DFT results

YSiTe$_3$, point defect V$_{Y}^{0}$ in a sheet, 40-atom cell | TASK | total spin magnetic moment of the cell: 3 μ_B | maximum site-projected spin moment: 0.239 μ_B
Mo$_2$WNbC$_2$ (P2$_1$), point defect H$_{i}^{0}$, 24-atom cell | HISS | DOS within ~0.4 eV of E$_F$: 0.359 states/eV per atom
Cd$_2$BaK$_2$Te$_4$ (C2/m), (010) surface plane, 9.2 Å film | HISS (remark: doubtful: it includes the strain energy of another functional's geometry) | E$_{surf}$: 0.40 J/m²
GST124 (R3m), point defect Hf$_{Sb}$ (site 2 of 2), 1 in 8 | HSE06 | calculated largest energy gap near the Fermi level: 0.470 eV | calculated E$_{LUMO}$ − E$_{HOMO}$: 0.000 eV